Calculated properties

HSE06-D3(BJ)//r2SCAN+rVV10 run on α-quartz SiO2(10-10) with a vicinal silanol density of 7.6 nm⁻², etch step (*O)Si(OH)3 + H2O(g) → *OH + Si(OH)4(g) (H2O breaking the last Si-O back bond; once the site has reacted with 2 H2O), cell area 1.31 nm² (remark: r2SCAN+rVV10 missed its lab check on barriers) finished: activation barrier (from the adsorbed state) = 1.55 eV, transition-state energy (relative to the separated reactants) = 0.79 eV, reverse barrier (from the adsorbed products) = 0.99 eV, overall barrier (largest rise from any state to a later one, desorption included) = 1.59 eV